Calculated properties

- KNi2Pb9 (P6/mmm): DFT (PBE) a 9.731 Å, c-axis length 4.486 Å
- karelianite (V2O3), under biaxial strain of +0.75% in the (0001) plane: DFT (PBEsol) a 4.816 Å, c-axis length 14.14 Å, density 5.256 g/cm^3, mean nearest-neighbour (NN) spacing 1.953 Å, shortest O–neighbor distance in the first coordination shell 1.953 Å, longest O bond length in the first coordination shell 2.019 Å [lab value: unstrained V2O3 (corundum, R-3c): a = 4.955 Å; unstrained V2O3 (rhombohedral, R-3c): density = 4.843 g/cm³ (298 K)]
- WMoO6 (P21), -2% biaxial strain in the (001) plane: DFT (PBEsol) a 3.822 Å, length of lattice vector b 7.449 Å, c-axis length 7.655 Å, density 5.726 g/cm^3, mean nearest-neighbour (NN) spacing 1.785 Å, shortest O–neighbor distance in the first coordination shell 1.750 Å
- ZrAg2 (I4/mmm): DFT (PBEsol) a 3.512 Å, c-axis length 8.907 Å, density 9.281 g/cm^3, mean nearest-neighbour (NN) spacing 2.868 Å